First-principles data

At the PBE level, α-Ga2O3 in R-3c (-1.5% biaxial strain in the (11-20) plane, other dimensions held) shows a mean distance to the nearest neighbour of 1.931 Å, a shortest distance from Ga to its first shell of neighbours of 1.929 Å and a longest distance from Ga to its first shell of neighbours of 2.098 Å.
At the r²SCAN level, Zn₃S₂Se in Cm (-2.4% uniaxial strain along [100], other dimensions held) shows a mean distance to the nearest neighbour of 2.329 Å, a shortest distance from Se to its first shell of neighbours of 2.398 Å and a longest distance from Se to its first shell of neighbours of 2.423 Å.
According to PBEsol, a two-dimensional (2D) nanosheet of iron thiogallate (+2.25% biaxial strain in its plane) has a mean distance to the nearest neighbour of 2.300 Å, a height between the outermost atoms of 8.977 Å, a shortest distance from S to its first shell of neighbours of 2.231 Å and a longest distance from S to its first shell of neighbours of 2.460 Å.
At the PBEsol level, ordered Ta₀.₅Nb₀.₅Mo in P2/m (+3.6% uniaxial strain along [100], other dimensions held) shows a mean distance to the nearest neighbour of 2.752 Å, a shortest distance from Ta to its first shell of neighbours of 2.756 Å and a longest distance from Ta to its first shell of neighbours of 2.902 Å.
At the PBE level, CaF2-type PtGa₂ shows a mean distance to the nearest neighbour of 2.603 Å, a lattice constant a of 6.011 Å and a mean distance from the Ga site to its 4 nearest neighbours of 2.603 Å. When it is measured, a = 5.92 Å (fluorite, 298 K).
At the r²SCAN level, KSnI3 in Pm-3m (on the lattice of KGeI3) shows a mean distance to the nearest neighbour of 3.200 Å and a mean distance from the Sn site to its 6 nearest neighbours of 2.955 Å.
At the PBEsol level, strontium copper tellurate in I4/mmm (on the lattice of Ba2CuTeO6) shows a mean distance to the nearest neighbour of 2.136 Å and a mean distance from the Sr site to its 12 nearest neighbours of 2.868 Å.
According to PBEsol, Sr2SnTiO6 in Fm-3m (+2.4% uniaxial strain along [110], other dimensions held) has a mean distance to the nearest neighbour of 2.136 Å, a shortest distance from Ti to its first shell of neighbours of 1.943 Å and a longest distance from Ti to its first shell of neighbours of 1.968 Å.
According to PBEsol, a sheet of Sb2SeTe2 (-3% biaxial strain in its plane) has a mean distance to the nearest neighbour of 2.910 Å, a height between the outermost atoms of 7.446 Å, a shortest distance from Se to its first shell of neighbours of 2.777 Å and a longest distance from Se to its first shell of neighbours of 2.777 Å.
According to PBE+D3(BJ), In2GaTe2S2 in Pm (+3% uniaxial strain along [100], other dimensions held) has a mean distance to the nearest neighbour of 2.592 Å, a shortest distance from Ga to its first shell of neighbours of 2.268 Å and a longest distance from Ga to its first shell of neighbours of 3.174 Å.
According to PBE, SrPbTi₂O₆ in I4mm (on the lattice of BaSrTi2O6) has a mean distance to the nearest neighbour of 2.044 Å and a mean distance from the Pb site to its 12 nearest neighbours of 2.856 Å.
According to PBEsol, ordered Sn₀.₁Si₀.₉ in I-4m2 (+1% uniaxial strain along [001], other dimensions held) has a mean distance to the nearest neighbour of 2.391 Å, a shortest distance from Si to its first shell of neighbours of 2.368 Å and a longest distance from Si to its first shell of neighbours of 2.545 Å.
At the PBE level, hafnium(III) nitride in Fm-3m (on the lattice of TiN) shows a mean distance to the nearest neighbour of 2.126 Å and a mean distance from the Hf site to its 6 nearest neighbours of 2.126 Å.
According to PBE+D3(BJ), ZrSSe in P3m1 (on the lattice of SnSSe) has a mean distance to the nearest neighbour of 2.635 Å and a mean distance from the Zr site to its 6 nearest neighbours of 2.635 Å.
At the PBEsol level, TiIrGe2 in Pmn21 (on the lattice of TiNiGe2) shows a mean distance to the nearest neighbour of 2.487 Å and a mean distance from the Ir site to its 6 nearest neighbours of 2.506 Å.
According to PBEsol, a two-dimensional (2D) nanosheet of lead monoselenide (-1% uniaxial strain in its plane, at right angles to a shortest lattice vector) has a mean distance to the nearest neighbour of 2.797 Å, a height between the outermost atoms of 2.853 Å, a shortest distance from Se to its first shell of neighbours of 2.797 Å, a longest distance from Se to its first shell of neighbours of 3.053 Å and a transverse strain in the plane of 0.599 %.